Compound & Symmetry & Method & Result \\
\hline
tetragonal Zn$_{8}$Cu$_{4}$Hf & I4/mmm & r²SCAN & bare Drude plasma energy 4.74 eV; lowest principal unscreened plasma frequency 4.50 eV; energy of the lowest-lying plasmon 13.36 eV; Q$_{LSP}$ (−ε′/ε″) at 633 nm 0.82; absorptance averaged over the solar spectrum in the opaque limit 32 %; visible light transmittance of a 10 nm film 33 % \\
Na2AgTiF8 & Cmmm & r²SCAN & m$_{h}$* (∥ a) 8.9 m0; m$_{h}$* along c 24 m0 \\
monoclinic Zr$_{5}$N$_{6}$ & C2/m & r²SCAN & ρλ product along the least favorable axis 18.5 ×10⁻¹⁶ Ω m² \\
monoclinic NbAg$_{3}$O$_{4}$ & C2/c & r²SCAN & closest Nb–O contact distance 1.85 Å; closest Ag–O contact distance 2.15 Å \\
orthorhombic VTiP & Pnma & r²SCAN & absorptive part ε$_{2}$ of the interband dielectric function averaged from 800 to 2500 nm 42 \\
tetragonal ZrCsF$_{5}$ & P4/mmm & r²SCAN & occupation n_5p per Cs atom 6.0; centre of gravity of the occupied Cs 5p states with respect to the top of the valence band -3.80 eV; occupation n_4d per Zr atom 1.5; centre of gravity of the occupied Zr 4d states with respect to the top of the valence band -2.36 eV; occupation n_2p per F atom 5.6; centre of gravity of the occupied F 2p states with respect to the top of the valence band -1.34 eV \\
Ba2YCu2F11 & P32 & HSE & computed band gap 4.91 eV \\
tetragonal Zn$_{11}$Rh$_{18}$B$_{8}$ & P4/mbm & r²SCAN & L* 76; a* value 1; b* 3; chroma (C*$_{ab}$) 3 \\
Ca2LuTaO6 & P21/c & r²SCAN & E_above_hull 0.0 meV atom⁻¹; atomisation energy per atom 6.83 eV per atom; mass density 6.91 g/cm3; formation energy E$_{f}$ calculated with spin–orbit coupling (SOC) -3.481 eV per atom \\
monoclinic TlH$_{2}$F$_{8}$As & C2/m & r²SCAN & effective hole mass along a direction tilted 2° from the c axis 1.5 m0; hole effective mass along [010] 2.8 m0; hole effective mass at 2° from the normal to the bc plane 12 m0 \\
monoclinic Sn$_{4}$C$_{2}$O$_{12}$P$_{2}$ & P2$_{1}$/c & r²SCAN & average Bader charge of Sn 1.50 e; average Bader charge of C 1.75 e; average Bader charge of P 3.87 e; average Bader charge of O -1.44 e \\
orthorhombic InAuLa & Pnma & r²SCAN & closest Au–In contact distance 2.80 Å; closest La–Au contact distance 3.25 Å \\